Computed values

Cd10SSeTe8 (C2/m); PET-OMat-S (machine-learned potential); wavenumber of the lowest-lying optical phonon at the Brillouin zone centre (negative if imaginary): -85.55 cm⁻¹
C12H6Se6 (No. 15), under 8 GPa pressure; r2SCAN+D3(BJ); wavenumber of the lowest-lying optical phonon at the Brillouin zone centre (negative if imaginary): 57.68 cm⁻¹
C6Al2Cl10N2Se4 (No. 2); PET-MAD-S 1.6+D3(BJ) (machine-learned potential); wavenumber of the lowest-lying optical phonon at the Brillouin zone centre (negative if imaginary): 32.10 cm⁻¹
InScN2 (Pmc21); PBEsol; wavenumber of the lowest-lying optical phonon at the Brillouin zone centre (negative if imaginary): 82.29 cm⁻¹; mean clamped-ion dielectric constant: 6.687; directionally averaged long-wavelength refractive index: 2.586
V2PdNi3 (No. 123); r²SCAN; wavenumber of the lowest-lying optical phonon at the Brillouin zone centre (negative if imaginary): 93.45 cm⁻¹
TiIrRhIn (No. 119); PBEsol; wavenumber of the lowest-lying optical phonon at the Brillouin zone centre (negative if imaginary): 138.9 cm⁻¹
Mn2IrNi3Ga2 (No. 115); LDA; wavenumber of the lowest-lying optical phonon at the Brillouin zone centre (negative if imaginary): 122.0 cm⁻¹
BiInCl6 (R-3); PBEsol; wavenumber of the lowest-lying optical phonon at the Brillouin zone centre (negative if imaginary): 58.60 cm⁻¹
Cr4Zn2CN (P-3m1); r²SCAN; wavenumber of the lowest-lying optical phonon at the Brillouin zone centre (negative if imaginary): 89.40 cm⁻¹
Na2CdSiS4 (No. 121); PET-MAD-S 1.6 (machine-learned potential); wavenumber of the lowest-lying optical phonon at the Brillouin zone centre (negative if imaginary): 58.22 cm⁻¹
TiNi6Sb (No. 123); PBEsol; wavenumber of the lowest-lying optical phonon at the Brillouin zone centre (negative if imaginary): 124.4 cm⁻¹
Zn4Cu3 (No. 139); PET-MAD-S 1.6 (machine-learned potential); wavenumber of the lowest-lying optical phonon at the Brillouin zone centre (negative if imaginary): 86.66 cm⁻¹
AlGaWO6 (No. 163); PBEsol; wavenumber of the lowest-lying optical phonon at the Brillouin zone centre (negative if imaginary): 68.32 cm⁻¹; mean clamped-ion dielectric constant: 5.318; directionally averaged long-wavelength refractive index: 2.306; n_e − n_o: -0.234
La4Zn2Ga (No. 166); HSE06; wavenumber of the lowest-lying optical phonon at the Brillouin zone centre (negative if imaginary): 47.65 cm⁻¹
Tm3PbSi (Pm-3m); PET-OMat-S (machine-learned potential); wavenumber of the lowest-lying optical phonon at the Brillouin zone centre (negative if imaginary): 42.48 cm⁻¹
Li8Zn (I4/mmm); PET-OMat-S (machine-learned potential); wavenumber of the lowest-lying optical phonon at the Brillouin zone centre (negative if imaginary): 126.8 cm⁻¹